r2SCAN predicts that AgIn3Se5 [P1, no. 1] has an index of refraction (polarization at polar angle 13° from z, azimuth 134° from x) of 2.706, an index of refraction (polarization at polar angle 82° from z, azimuth 5° from x) of 2.748 and an index of refraction (polarization at polar angle 80° from z, azimuth −87° from x) of 2.776.
r2SCAN+U predicts that MgNi2O3 [Immm, no. 71] (absolute temperature 600 K) has a median mean free path Λ of thermal energy carriers of 94 nm, a median speed of heat-carrying phonons of 4.3 km/s and a thermal-conductivity-weighted median phonon lifetime of 20 ps.
HSE06+SOC predicts that electrons in the conduction band of La4As2O4S5 [P1, no. 1] has a (S²σ/τ)_max at T = 300 K of 12 ×10¹⁰ W/(m K² s), a (S²σ/τ)_max at T = 600 K of 19 ×10¹⁰ W/(m K² s) and a (S²σ/τ)_max at T = 900 K of 20 ×10¹⁰ W/(m K² s).
r2SCAN predicts that YBi3V4O16 [C222, no. 21] has a Kurtz–Perry effective second-harmonic generation coefficient dKP of 1.39 pm/V, a d_max for E(2ω) ∥ E(ω) of 1.89 pm/V and a Miller's delta of 0.022 pm/V.
r2SCAN+rVV10 gives 1T-RhTe2 [P-3m1, no. 164] a mean phonon frequency ⟨ω⟩ for Rh atoms of 153 1/cm and a mean phonon frequency ⟨ω⟩ for Te atoms of 115 1/cm.
r2SCAN+rVV10 predicts that Cd4BeTe5 [I-4] has a cell volume per atom of 31.7 Å³/atom.
HSE06+SOC predicts that electrons in the conduction band of Ba2LaAg5S6 [C2/m, no. 12] has an absolute Seebeck coefficient S(T = 900 K) at doping level N = 1e+18 cm⁻³ of -598 μV K⁻¹, an absolute Seebeck coefficient S(T = 900 K) at doping level N = 1e+19 cm⁻³ of -400 μV K⁻¹, an absolute Seebeck coefficient S(T = 900 K) at doping level N = 1e+20 cm⁻³ of -206 μV K⁻¹ and an absolute Seebeck coefficient S(T = 900 K) at doping level N = 1e+21 cm⁻³ of -54 μV K⁻¹.
r2SCAN predicts that FeSb2 [Pnnm, no. 58] has a mean phonon frequency ⟨ω⟩ for Fe atoms of 217 1/cm and a mean phonon frequency ⟨ω⟩ for Sb atoms of 126 1/cm.
r2SCAN+rVV10 gives 2H-MoS2 [P6_3/mmc, no. 194] a mean αL (100 K) of 4.1 ×10⁻⁶ K⁻¹, a mean αL (200 K) of 6.4 ×10⁻⁶ K⁻¹, a mean αL (300 K) of 7.4 ×10⁻⁶ K⁻¹, a mean αL (400 K) of 7.8 ×10⁻⁶ K⁻¹, a mean αL (500 K) of 8.0 ×10⁻⁶ K⁻¹ and a mean αL (700 K) of 8.1 ×10⁻⁶ K⁻¹. Experimentally, MoS2 (P63/mmc) has a linear thermal expansion coefficient of 5.84 10⁻⁶/K (hexagonal, polycrystal, 300 to 810 K, pellet, 95% dense).
HSE06+SOC predicts that electrons in the conduction band of Al2HfO5 [Cmcm, no. 63] has a (S²σ/τ)_max at T = 300 K of 11 ×10¹⁰ W/(m K² s), a (S²σ/τ)_max at T = 600 K of 26 ×10¹⁰ W/(m K² s) and a (S²σ/τ)_max at T = 900 K of 39 ×10¹⁰ W/(m K² s).
r2SCAN+rVV10 and r2SCAN gives K2SmP2S7 [C2, no. 5] a maximum energy harvesting figure of merit of 0.11 GPa.
r2SCAN+rVV10 predicts that Sr2GaAsSe5 [Cmc2_1, no. 36] (remark: has imaginary modes; without LO-TO splitting) has an ω_max(Γ) of 283 1/cm.
HSE06+SOC gives electrons in the conduction band of SnGeO4 [Cmmm, no. 65] an absolute Seebeck coefficient S(T = 300 K) at doping level N = 1e+18 cm⁻³ of -310 μV K⁻¹, an absolute Seebeck coefficient S(T = 300 K) at doping level N = 1e+19 cm⁻³ of -134 μV K⁻¹ and an absolute Seebeck coefficient S(T = 300 K) at doping level N = 1e+20 cm⁻³ of -35 μV K⁻¹.
r2SCAN gives MgTe2O5 [Pbcn, no. 60] a r.m.s. amplitude of vibration of oxygen parallel to the a axis at 298 K of 0.108 Å, a r.m.s. amplitude of vibration of oxygen parallel to the b axis at 298 K of 0.100 Å and a root-mean-square displacement of oxygen along the c axis at 298 K of 0.113 Å.
HSE06+SOC predicts that hole carriers in TeSe3O [P1, no. 1] has an absolute Seebeck coefficient S(T = 300 K) at doping level N = 1e+18 cm⁻³ of 492 μV K⁻¹, an absolute Seebeck coefficient S(T = 300 K) at doping level N = 1e+19 cm⁻³ of 298 μV K⁻¹, an absolute Seebeck coefficient S(T = 300 K) at doping level N = 1e+20 cm⁻³ of 129 μV K⁻¹ and an absolute Seebeck coefficient S(T = 300 K) at doping level N = 1e+21 cm⁻³ of 43 μV K⁻¹.
r2SCAN predicts that tilasite (CaMg(AsO4)F) has a peak center of the strongest Raman line of 844 1/cm, an area percentage of the strongest Raman peak of 40, a scattering efficiency of the strongest Raman line of 97 ×10⁻⁹ per cm per sr, a Raman efficiency (total) of 240 ×10⁻⁹ per cm per sr and a ⟨ε∞⟩ of 2.81.